With r2SCAN, we obtain for tetragonal Nb5Ge2P [#140] a magnetization M of 0.00 μB per atom.
With r2SCAN, we obtain for orthorhombic Al5Mo7N14 [#63] a ΔH_f of -0.95 eV atom⁻¹.
With HSE06, we obtain for monoclinic K15Sc7Ir8O30 [#12] a calculated energy gap of 3.40 eV.
Calculations on rhombohedral ZrTa2SnC2 [#166] with r2SCAN yield a ΔH_f of -0.66 eV atom⁻¹.
Calculations on HfPd2Cu [I4/mmm] with r2SCAN yield a magnetization M of 0.00 μB per atom.
Calculations on orthorhombic HgOS [#40] with r2SCAN+rVV10 yield a bulk modulus of 31 GPa.
With r2SCAN, we obtain for the (012) surface of NaTaPd6 [Pmmn] a work function φ of 3.98 eV.
Calculations on triclinic LuScO3 (lutetium scandium oxide) [#2] with a search for hops corrected in HSE06 (with a learned potential, which alone relaxed some or all structures) yield a HSE06 migration barrier of interstitial Cu along the lowest-energy path of 1.34 eV.